Calculated properties

crystal  symmetry  system  theory  remark  result
HfZrSe2Te2  Cm  +1.5% biaxial strain in the (100) plane  optB88-vdW  -  average DOS within approximately ±0.2 eV of the Fermi level 0.118 states/eV per atom
WMoGa  I4mm, #107  using the TaMoGa cell parameters  DFT (PBEsol)  -  average DOS within approximately ±0.2 eV of the Fermi level 0.845 states/eV per atom; average v_F 3.475 10⁵ m/s; directionally averaged bare plasma frequency 5.018 eV; ab-plane unscreened plasma frequency 4.527 eV; Drude plasma energy ħω_p along the c axis 5.877 eV; directionally averaged resistivity–mean free path product 9.334 10⁻¹⁶ Ω m²
Ti6PdSn  Pm-3  -  mBEEF  doubtful: the average over energy may be far from the value at the Fermi level itself, and can even change the other way  average DOS within approximately ±0.2 eV of the Fermi level 1.051 states/eV per atom
nickel germanide  P2_13, #198  -  hybrid DFT (HSE06)  doubtful: the average over energy may be far from the value at the Fermi level itself, and can even change the other way  average DOS within approximately ±0.2 eV of the Fermi level 0.249 states/eV per atom